Crystal & Space group & System & Functional & Result \\
\hline
rhombohedral MgHf$_{2}$C (magnesium hafnium carbide) & R$\bar{3}$m, No. 166 & (11$\bar{2}$0) surface plane, slab thickness = 4.9 Å & r2SCAN+SOC & density of states within about 0.2 eV of the Fermi level 1.048 states/eV per atom \\
hexagonal intermetallic ScAuIn (11$\bar{2}$0) & P$\bar{6}$m2, No. 187 & slab thickness = 11.6 Å & HISS & density of states within about 0.2 eV of the Fermi level 0.464 states/eV per atom \\
tetragonal ZrTaSi (zirconium tantalum silicide) & P4/nmm, No. 129 & (100) surface plane, slab thickness = 3.8 Å & HISS & density of states within about 0.2 eV of the Fermi level 0.594 states/eV per atom \\
triclinic intermetallic TaNb$_{3}$Mo (100) & P$\bar{1}$, No. 2 & slab thickness = 10.3 Å & GGA-PBEsol & density of states within about 0.2 eV of the Fermi level 1.045 states/eV per atom \\
La$_{5}$RuTe$_{4}$ (lanthanum ruthenium telluride) & - & (001)-oriented film, roughly 10 angstroms thick, using the ordered phase's crystallographic axes, outermost ruthenium atoms replaced by iron & HSE & density of states within about 0.2 eV of the Fermi level 0.447 states/eV per atom \\
tetragonal intermetallic LaGaAl$_{3}$ (100) & I4mm, No. 107 & slab thickness = 6.4 Å & GGA-PBEsol & density of states within about 0.2 eV of the Fermi level 0.377 states/eV per atom \\
tetragonal intermetallic LaPdCuSn$_{2}$ (100) & P4/nmm, No. 129 & slab thickness = 6.7 Å & HISS & density of states within about 0.2 eV of the Fermi level 0.578 states/eV per atom \\
SrLaO4 & Cm & - & r²SCAN & density of states within about 0.2 eV of the Fermi level 1.166 states/eV per atom \\
tetragonal intermetallic TaPtNiCu (100) & I$\bar{4}$m2, No. 119 & slab thickness = 7.5 Å & GAM & density of states within about 0.2 eV of the Fermi level 0.758 states/eV per atom \\
monoclinic intermetallic W$_{2}$CoNi (010) & C2/m, No. 12 & slab thickness = 8.3 Å & HSE & density of states within about 0.2 eV of the Fermi level 0.640 states/eV per atom \\
rock-salt InSe (001) & Fm$\bar{3}$m, No. 225 & slab thickness = 17.4 Å & GGA-PBEsol & density of states within about 0.2 eV of the Fermi level 0.425 states/eV per atom \\
rhombohedral intermetallic Sc$_{4}$Pt$_{2}$AuAg (11$\bar{2}$0) & R$\bar{3}$m, No. 166 & slab thickness = 4.7 Å & HSE & density of states within about 0.2 eV of the Fermi level 0.684 states/eV per atom \\
trigonal In$_{3}$PSb$_{2}$ (11$\bar{2}$0) & P$\bar{3}$m1, No. 164 & slab thickness = 8.0 Å & GGA-PBEsol & density of states within about 0.2 eV of the Fermi level 0.527 states/eV per atom \\
cubic Pd$_{2}$P (palladium phosphide) & Fm$\bar{3}$m, No. 225 & - & vdW-DF3-opt2 & density of states within about 0.2 eV of the Fermi level 0.688 states/eV per atom; mean Fermi velocity 5.648 10⁵ m/s \\
orthorhombic intermetallic Ba$_{3}$Sr$_{3}$Mg$_{2}$ & Immm, No. 71 & - & HISS & density of states within about 0.2 eV of the Fermi level 0.937 states/eV per atom \\
orthorhombic Ti$_{3}$PN (110) & Cmcm, No. 63 & slab thickness = 6.0 Å & DFT-LDA & density of states within about 0.2 eV of the Fermi level 0.902 states/eV per atom \\